## 27R-SiC, -1.6% [11-20] uniaxial strain
DFT (PBEsol) results
average strain perpendicular to the loading direction: 0.240 %

## CrSi2-type TaGe2, -1.5% [0001] uniaxial strain
DFT (PBEsol) results
average strain perpendicular to the loading direction: 0.292 %

## GeSiO4 (space group C222_1, #20), +1% [001] uniaxial strain
DFT (PBE) results
average strain perpendicular to the loading direction: -0.080 %

## GaAlN2 (space group P3m1, #156), -0.75% [0001] uniaxial strain
DFT (PBE) results
average strain perpendicular to the loading direction: 0.143 %

## MnCoPd3Ni3 (space group P4mm, #99), +1% [001] uniaxial strain
DFT (PBE) results
average strain perpendicular to the loading direction: -0.369 %

## CuGaSe2 (space group P4/mmm), +1.5% uniaxial strain along [001]
DFT (PBEsol) results
remark: doubtful
average strain perpendicular to the loading direction: -0.292 %

## WMoN2 (space group P6_3/mmc, #194), +2% [1-100] uniaxial strain
DFT (PBEsol) results
average strain perpendicular to the loading direction: -0.510 %

## MgBe2P2 (space group P-3m1, #164), -0.8% [11-20] uniaxial strain
DFT-LDA results
average strain perpendicular to the loading direction: 0.151 %

## LN-type ZnTiO3, +1.5% [1-100] uniaxial strain
DFT (PBE) results
average strain perpendicular to the loading direction: -0.495 %

## Pb2ZrTiO6 (space group P4mm), -3% uniaxial strain along [001]
DFT (PBE) results
average strain perpendicular to the loading direction: 0.733 %

## InGa4As5 (space group R3m, #160), +0.8% [1-100] uniaxial strain
DFT (PBE) results
average strain perpendicular to the loading direction: -0.181 %

## YGaAl2N4 (space group P3m1), -2% uniaxial strain along [0001]
DFT (PBE) results
average strain perpendicular to the loading direction: 0.560 %

## TiTa3Co8 (space group P3m1), +0.75% uniaxial strain along [0001]
DFT-LDA results
average strain perpendicular to the loading direction: -0.201 %

## Hg4Zn4S3Te5 (space group P3m1, #156), +3.6% [1-100] uniaxial strain
DFT (PBEsol) results
average strain perpendicular to the loading direction: -1.162 %

## InAlAsSb (space group P3m1, #156), -2% [11-20] uniaxial strain
DFT-LDA results
average strain perpendicular to the loading direction: 0.536 %

## HfSeTe (space group P3m1), +3% uniaxial strain along [11-20]
PBE+D3(BJ) results
average strain perpendicular to the loading direction: -0.555 %

## In8TeS3Se4 (space group P3m1, #156), -1% [1-100] uniaxial strain
r2SCAN+D3(BJ) results
average strain perpendicular to the loading direction: 0.273 %

## BaCrSb2 (space group I4/mmm, #139), -1.5% [001] uniaxial strain
DFT (PBEsol) results
average strain perpendicular to the loading direction: 0.547 %

## AlN, -2.4% [11-20] uniaxial strain
DFT (PBEsol) results
average strain perpendicular to the loading direction: 0.592 %

## CdZn4SSe4 (space group R3m, #160), -1.5% [0001] uniaxial strain
DFT (PBE) results
average strain perpendicular to the loading direction: 0.404 %

## In8P7As (space group R3, #146), -1.2% [0001] uniaxial strain
DFT (r2SCAN) results
average strain perpendicular to the loading direction: 0.316 %

## NiFe (space group R-3m, #166), +1% [0001] uniaxial strain
DFT (PBEsol) results
average strain perpendicular to the loading direction: -0.203 %

## PdSe (space group P6_3/mmc, #194), +2% [0001] uniaxial strain
DFT (r2SCAN) results
average strain perpendicular to the loading direction: -0.775 %

## Li2NbBiO6 (space group R3), -1% uniaxial strain along [0001]
DFT-LDA results
average strain perpendicular to the loading direction: 0.104 %

## Ti2Si3C5 (space group R3m, #160), +1.6% [1-100] uniaxial strain
DFT (r2SCAN) results
average strain perpendicular to the loading direction: -0.332 %

## CdZnO2 (space group P3m1, #156), +0.75% [0001] uniaxial strain
DFT (PBEsol) results
average strain perpendicular to the loading direction: -0.319 %

## CdHgSeTe (space group R3m, #160), +1% [0001] uniaxial strain
DFT (PBEsol) results
average strain perpendicular to the loading direction: -0.304 %

## SrIn2SbP (space group P63mc), +0.5% uniaxial strain along [0001]
DFT (PBE) results
average strain perpendicular to the loading direction: -0.119 %

## hexagonal La2O2S (space group P-3m1, #164), +1.2% [0001] uniaxial strain
DFT (PBEsol) results
average strain perpendicular to the loading direction: -0.335 %

## YFe3 (space group R-3m, #166), +0.75% [0001] uniaxial strain
DFT (r2SCAN) results
average strain perpendicular to the loading direction: -0.188 %

## AuNiO2 (space group P6_3/mmc, #194), -1.5% [1-100] uniaxial strain
DFT (PBEsol) results
average strain perpendicular to the loading direction: 0.520 %

## TiIrO4 (space group I-4m2, #119), +2% [110] uniaxial strain
DFT (PBE) results
average strain perpendicular to the loading direction: -0.833 %